First-principles data

scandium tin boride Sc3SnB (Pm-3m), (110) slab; r2SCAN meta-GGA; WF: 2.5 eV
Fe5Ir7 intermetallic (Cmmm), (010) slab; r2SCAN meta-GGA; WF: 4.7 eV
zirconium gold antimonide Zr5AuSb3 (P63/mcm), (10-10) slab; r2SCAN meta-GGA; WF: 4.1 eV
ZrVW intermetallic (Imma), (211) slab; r2SCAN meta-GGA; WF: 3.8 eV
copper indium sulfide Cu2InS3 (Fdd2), (100) slab; r2SCAN meta-GGA; WF: 5.6 eV
TaRhGa (P-62m), (30-32) surface; r2SCAN meta-GGA; WF: 4.5 eV
zirconium nitride Zr6N (P-3m1), (10-11) slab; r2SCAN meta-GGA; WF: 3.6 eV
A15 V3As (Pm-3n), (211) slab; DFT (PBEsol); WF: 4.0 eV
γ-trititanium pentoxide, (112) slab; r2SCAN+rVV10; WF: 4.1 eV
nickel palladium phosphide Ni2PdP (Cmcm), (112) slab, no spin; r2SCAN meta-GGA; WF: 4.9 eV
tantalum molybdenum boride TaMoB (Cmcm), (151) slab; r2SCAN meta-GGA; WF: 3.9 eV
TaZn3 (Pm-3m), (211) surface; r2SCAN meta-GGA; WF: 4.2 eV